Calculated properties

Formula	Space group	Case	Method	Remark	Result
2H-WS2	P63/mmc	Mo on W's site next to N on S's site	r2SCAN	-	lowest energy found relative to the nearest pair (charge -1, 3.96 Å apart) -0.08 eV; lowest energy found relative to the nearest pair (charge -1, 4.6 Å apart) -0.08 eV; lowest energy found relative to the nearest pair (charge -1, 5.06 Å apart) -0.10 eV
monoclinic zirconium dioxide	-	(Mg_{Zr} + Mg_{Zr}) complex	PBE0	the host may rearrange around Mg_Zr–Mg_Zr(-1)	binding energy (positive if they attract) (Mg_Zr(-1) + Mg_Zr(0) → Mg_Zr–Mg_Zr(-1)) 1.22 eV